DFT results

Q: What does PBEsol + harmonic transition-state theory on rescaled r2SCAN geometries and vibrations give for O migration by the interstitial mechanism in TaN (P-62m) (on the way O takes a site of N and pushes that atom out, in the fastest direction, within the (001) plane, under 1 bar of O2, as if the solution stayed dilute and no compound formed) (remark: not checked against measurements; a lower path may have been missed; beyond the dilute limit, so only a formal value)?
A: The log10 of the permeability in atoms/(m s) (100 °C) is -16.6, the log10 of the permeability in atoms/(m s) (400 °C) is -0.9 and the log10 of the permeability in atoms/(m s) (800 °C) is 6.4.